First-principles data

Compound; Method; Remark; Result
O_ad on free-standing ML 2H-MoS2; HSE06; not checked against measurements; uncharged-defect formation energy (μ from O2 gas) -0.34 eV
titanium atom replacing tungsten in a free-standing 2H-WS2 monolayer; rev-vdW-DF2; not checked against measurements; zero-charge defect formation energy, elemental metal reservoirs hcp Ti and bcc W -0.30 eV
CN on Se's site in free-standing monolayer 2H-WSe2; rev-vdW-DF2; not checked against measurements; formation energy when neutral (from graphite, N2 gas and solid Se) 3.08 eV